compound & symmetry & functional & result \\
\hline
CaAc2TlN & P4/mmm & r2SCAN+rVV10 & electric field gradient V_zz at Ca -7.14 ×10²¹ V/m²; electric field gradient asymmetry η at the calcium nucleus 0.00; Ca quadrupolar coupling constant C_Q (absolute value) 7.05 MHz; position of the highest-frequency peak in the calcium NQR spectrum 1.51 MHz; electric field gradient V_zz at Ac -48.2 ×10²¹ V/m²; electric field gradient asymmetry η at the actinium nucleus 0.26 \\
Ba2SrNpS6 & P21/c & r2SCAN+rVV10 & electric field gradient V_zz at Ba -5.10 ×10²¹ V/m²; electric field gradient asymmetry η at the barium nucleus 0.31; Ba quadrupolar coupling constant C_Q (absolute value) 29.1 MHz; position of the highest-frequency peak in the barium NQR spectrum 14.8 MHz; electric field gradient V_zz at Sr 1.26 ×10²¹ V/m²; electric field gradient asymmetry η at the strontium nucleus 0.63 \\
Rh2ZrSn & Pmmn & DFT-r2SCAN & electric field gradient V_zz at Sn 0.35 ×10²¹ V/m²; electric field gradient asymmetry η at the tin nucleus 0.53 \\
La3RhGa3 & C2/m & DFT-r2SCAN & electric field gradient V_zz at Rh 9.67 ×10²¹ V/m²; electric field gradient asymmetry η at the rhodium nucleus 0.39 \\
C17H12Cl5N4Re & P-1 & r2SCAN+rVV10 & electric field gradient V_zz at Re 21.0 ×10²¹ V/m²; electric field gradient asymmetry η at the rhenium nucleus 0.17; Re quadrupolar coupling constant C_Q (absolute value) 984 MHz; position of the highest-frequency peak in the rhenium NQR spectrum 293 MHz \\
Y2RuSnSi & C2/m & DFT-r2SCAN & electric field gradient V_zz at Ru 3.81 ×10²¹ V/m²; electric field gradient asymmetry η at the ruthenium nucleus 0.49; Ru quadrupolar coupling constant C_Q (absolute value) 42.3 MHz; position of the highest-frequency peak in the ruthenium NQR spectrum 12.2 MHz; electric field gradient V_zz at Sn 14.7 ×10²¹ V/m²; electric field gradient asymmetry η at the tin nucleus 0.15 \\
C7H4OBr2 & P21/m & r2SCAN+rVV10 & electric field gradient V_zz at O -16.7 ×10²¹ V/m²; electric field gradient asymmetry η at the oxygen nucleus 0.07; O quadrupolar coupling constant C_Q (absolute value) 10.3 MHz; position of the highest-frequency peak in the oxygen NQR spectrum 3.09 MHz; electric field gradient V_zz at Br 73.9 ×10²¹ V/m²; electric field gradient asymmetry η at the bromine nucleus 0.20 \\
C10H24Cl2GeP2 & C2/c & r2SCAN+rVV10 & electric field gradient V_zz at Ge -15.0 ×10²¹ V/m²; electric field gradient asymmetry η at the germanium nucleus 0.98; Ge quadrupolar coupling constant C_Q (absolute value) 71.3 MHz; position of the highest-frequency peak in the germanium NQR spectrum 10.9 MHz; electric field gradient V_zz at P -3.91 ×10²¹ V/m²; electric field gradient asymmetry η at the phosphorus nucleus 0.32 \\
LaWMoSi2C & Pmmm & DFT-r2SCAN & electric field gradient V_zz at La -14.2 ×10²¹ V/m²; electric field gradient asymmetry η at the lanthanum nucleus 0.05; La quadrupolar coupling constant C_Q (absolute value) 70.5 MHz; position of the highest-frequency peak in the lanthanum NQR spectrum 15.1 MHz; electric field gradient V_zz at W 40.5 ×10²¹ V/m²; electric field gradient asymmetry η at the tungsten nucleus 0.71 \\
Bi2CoPd3O8 & P-1 & r2SCAN+U & electric field gradient V_zz at Bi -30.8 ×10²¹ V/m²; electric field gradient asymmetry η at the bismuth nucleus 0.66; Bi quadrupolar coupling constant C_Q (absolute value) 314 MHz; position of the highest-frequency peak in the bismuth NQR spectrum 50.4 MHz; electric field gradient V_zz at Co 2.90 ×10²¹ V/m²; electric field gradient asymmetry η at the cobalt nucleus 0.67 \\
Zr5ZnIn3 & P63/mcm & DFT-r2SCAN & electric field gradient V_zz at Zn -0.53 ×10²¹ V/m²; electric field gradient asymmetry η at the zinc nucleus 0.00; Zn quadrupolar coupling constant C_Q (absolute value) 1.56 MHz; position of the highest-frequency peak in the zinc NQR spectrum 0.469 MHz; electric field gradient V_zz at In -7.85 ×10²¹ V/m²; electric field gradient asymmetry η at the indium nucleus 0.35 \\
Tl4BiBr7 & C2/m & r2SCAN+rVV10 & electric field gradient V_zz at Bi 23.8 ×10²¹ V/m²; electric field gradient asymmetry η at the bismuth nucleus 0.49; Bi quadrupolar coupling constant C_Q (absolute value) 243 MHz; position of the highest-frequency peak in the bismuth NQR spectrum 39.7 MHz \\